Computed values

formula & symmetry & theory & remark & ΔH$_{mix}$ relative to HfZr$_{4}$N$_{5}$ (Immm) and HfTi$_{4}$N$_{5}$ (Immm) [meV/atom] \\
\hline
HfZr$_{3}$TiN$_{5}$ & Imm2 & DFT-LDA & doubtful: it includes the strain energy of another functional's geometry & 23.14 \\